Simulation summary

Cr2F7 (P-1) by r2SCAN meta-GGA -> conduction band edge spin splitting 0.00 eV
Cs2MnCrO4 (I-4) by r2SCAN meta-GGA -> conduction band edge spin splitting 0.84 eV